Task: estimate the HSE06 result for BaMg₂Sn₂ (P4/nmm, no. 129) (remark: doubtful: it includes the strain energy of another functional's geometry).
Answer: energy of formation -0.55 eV/atom

Task: estimate the LDA result for LaSnSe (I4/mmm, no. 139) (remark: doubtful: it includes the strain energy of another functional's geometry).
Answer: energy of formation -1.36 eV/atom

Q: What does r2SCAN give for Au5Ga2SnPb (Cm)?
A: The energy of formation is -0.14 eV/atom.

Q: What does HSE06 give for LaY₄P₅ (Immm, no. 71) (remark: doubtful: it includes the strain energy of another functional's geometry)?
A: The energy of formation is -1.82 eV/atom.

Task: estimate the optB88-vdW result for an isolated sheet of WMo₂ReS₈ (Cm, no. 8) (1 monolayer) (remark: doubtful: it includes the strain energy of another functional's geometry).
Answer: energy of formation -0.82 eV/atom

Task: estimate the PBEsol result for TiNb₅Co₆ (Immm, no. 71).
Answer: energy of formation -0.20 eV/atom

Task: estimate the r2SCAN result for Hf2FePdSb2 (I-42d).
Answer: energy of formation -0.63 eV/atom

Task: estimate the r2SCAN+D3(BJ) result for a sheet of Nb3WSe8 (Cm) (1 layer).
Answer: energy of formation -0.79 eV/atom